DFT results

The (10-10) surface of delta′-NbN (space group P63/mmc) (7.6 Å film) was studied in DFT (PBE), where its density of states within about 0.2 eV of the Fermi level equals 0.440 states/eV per atom. Within DFT (PBEsol), the (110) surface of Co3Al4 (space group C2/m) (10.9 Å film) is found to have a density of states within about 0.2 eV of the Fermi level of 1.000 states/eV per atom. Within r2SCAN meta-GGA, a (001) slab of Co3Cu2 (space group Immm, No. 71) (12.6 Å slab) is found to have a density of states within about 0.2 eV of the Fermi level of 0.804 states/eV per atom, a spin polarisation near the Fermi level of -59.81 % and a largest spin moment on one atom of 1.890 μB. Within DFT (PBEsol), the (010) surface of α-TiO (space group C2/m) (4.1 Å film) is found to have a density of states within about 0.2 eV of the Fermi level of 0.506 states/eV per atom. Within DFT (PBEsol), a (010) slab of NbVC (space group P21/m, No. 11) (4.5 Å slab) is found to have a density of states within about 0.2 eV of the Fermi level of 0.866 states/eV per atom. Within DFT (PBE), a (001) slab of orthorhombic iron tetraboride (9.0 Å slab) (remark: doubtful) is found to have a density of states within about 0.2 eV of the Fermi level of 0.391 states/eV per atom. Within DFT (PBEsol), a (001) slab of MoAlB MAB phase (10.8 Å slab) is found to have a density of states within about 0.2 eV of the Fermi level of 0.415 states/eV per atom. Within DFT (PBE), the (110) surface of Li2IrGa (space group F-43m) (10.5 Å film) is found to have a density of states within about 0.2 eV of the Fermi level of 0.329 states/eV per atom. A (100) slab of AgCu2Sn (space group Pmn21, No. 31) (8.9 Å slab) was studied in DFT (PBEsol), where its density of states within about 0.2 eV of the Fermi level equals 0.299 states/eV per atom. RuRh (space group R-3m, No. 166) was studied in DFT (PBE), where its density of states within about 0.2 eV of the Fermi level equals 1.062 states/eV per atom and its mean Fermi velocity equals 5.929 10⁵ m/s. B2 ruthenium aluminide was studied in PBE+SOC, where its density of states within about 0.2 eV of the Fermi level equals 0.797 states/eV per atom and its mean Fermi velocity equals 5.417 10⁵ m/s. The (100) surface of CrFeAs (space group P4/nmm) (5.4 Å film) was studied in DFT (PBEsol) (remark: doubtful), where its density of states within about 0.2 eV of the Fermi level equals 1.197 states/eV per atom, its spin polarisation near the Fermi level equals -25.61 % and its largest spin moment on one atom equals 2.902 μB. Within r²SCAN+rVV10, the (100) surface of AuIn2 (space group P4/nmm) (8.9 Å film) is found to have a density of states within about 0.2 eV of the Fermi level of 0.414 states/eV per atom. Within DFT-LDA, a sheet of ZrTiP2Cl2 (space group Pmm2) (1 layer) is found to have a density of states within about 0.2 eV of the Fermi level of 0.155 states/eV per atom. Within r2SCAN meta-GGA, a (001) slab of Al (aluminum) (12.1 Å slab) is found to have a density of states within about 0.2 eV of the Fermi level of 0.364 states/eV per atom. VSe2 (vanadium diselenide) (space group P-3m1, No. 164) was studied in r2SCAN meta-GGA (remark: not the ground state), where its density of states within about 0.2 eV of the Fermi level equals 0.423 states/eV per atom, its mean Fermi velocity equals 2.596 10⁵ m/s, its spin polarisation near the Fermi level equals 49.58 % and its largest spin moment on one atom equals 1.157 μB. An isolated sheet of LiTa2S4 (space group P-3m1, No. 164) (thickness 1 layer) was studied in optB88-vdW, where its density of states within about 0.2 eV of the Fermi level equals 0.365 states/eV per atom. An isolated sheet of RuPd4AlI2 (space group I4/mmm, No. 139) (thickness 1 layer) was studied in DFT-LDA, where its density of states within about 0.2 eV of the Fermi level equals 0.902 states/eV per atom. Within DFT (PBE), O3-NaTiO2 is found to have a density of states within about 0.2 eV of the Fermi level of 0.534 states/eV per atom and a mean Fermi velocity of 2.905 10⁵ m/s. Within DFT (PBE), a (0001)-oriented slab of In (indium) (~8 Å thick, outermost In replaced by Ag) is found to have a density of states within about 0.2 eV of the Fermi level of 0.389 states/eV per atom. Within DFT-LDA, a (11-20) slab of FeNiAs4 (space group R-3m, No. 166) (6.1 Å slab) (remark: doubtful) is found to have a density of states within about 0.2 eV of the Fermi level of 0.640 states/eV per atom. Within DFT (PBEsol), a (100) slab of Mg3RuC4 (space group Immm, No. 71) (8.5 Å slab) is found to have a density of states within about 0.2 eV of the Fermi level of 0.368 states/eV per atom. Within rSCAN, Ti2SiGe (space group Pmn21, No. 31) is found to have a density of states within about 0.2 eV of the Fermi level of 0.286 states/eV per atom. A (110)-oriented slab of Co2GaAl (~8 Å thick, outermost Al replaced by In) was studied in DFT (PBE) (remark: doubtful: the average over energy may be far from the value at the Fermi level itself, and can even change the other way), where its density of states within about 0.2 eV of the Fermi level equals 0.770 states/eV per atom.